DFT results

Task: estimate the PBE+U result for Ag₆Ti₂MnF₁₈ (space group P3̄m1, trigonal).
Answer: ΔHf -2.43 eV per atom

Task: estimate the vdW-DF-cx result for RuCu₂Al₆ (space group I4/mmm, tetragonal).
Answer: ΔHf -0.16 eV per atom